harmonic transition-state theory on rev-vdW-DF2 run on Zn(C2H5)2F(a) + RuF4(a) → Ru(C2H5)F4(a) + Zn(C2H5)F(a) on a Ru(0001) surface (remark: this method missed its lab check on barriers; only an estimate, as no saddle converged) finished: log10 of the site-normalized forward rate constant in s⁻¹ at unit coverages, 200 °C = 6.9, log10 of the site-normalized forward rate constant in s⁻¹ at unit coverages, 300 °C = 7.9, log10 of the site-normalized forward rate constant in s⁻¹ at unit coverages, 400 °C = 8.6, log10 of the reverse rate coefficient in s⁻¹ per surface site at 300 °C, for unit coverages of the reacting species = 3.8
harmonic transition-state theory on r²SCAN+rVV10//rev-vdW-DF2 run on Mo(acac)2(ad) + H(ad) → Mo(acac)(ad) + acacH(ad) on the (110) face of molybdenum, Hacac: acetylacetone (enol), acac: acetylacetonate (remark: the same calculation in rev-vdW-DF2 missed its lab check on barriers; a lower path, on which other bonds change too, may exist; only an estimate, as no saddle converged) finished: log10 of the site-normalized forward rate constant in s⁻¹ at unit coverages, 200 °C = -24.0, log10 of the site-normalized forward rate constant in s⁻¹ at unit coverages, 300 °C = -17.5, log10 of the site-normalized forward rate constant in s⁻¹ at unit coverages, 400 °C = -12.9, log10 of the reverse rate coefficient in s⁻¹ per surface site at 300 °C, for unit coverages of the reacting species = -1.4